At the r²SCAN+rVV10 level, the reaction Hf-O + HCl → Hf-Cl + H-O of one molecule with one Hf-O bond in amorphous HfAl2O5 (at one 2.3 Å bond picked for a low transition state, with the attacked Hf bonded to 7 O, and the leaving O to 2 Al and 1 Hf at angles of 99° and 128° to the bond) (remark: this method missed its lab check on reaction energies; a learned potential made the glass; other bonds change too; the search is unsure in glasses with a metal; the molecule falls apart with no barrier; the attacked bond doesn't fully break; includes a lasting rearrangement of the glass) shows a ΔE_r with respect to the isolated gas molecule and the empty glass host (exothermic if < 0) of -0.43 eV.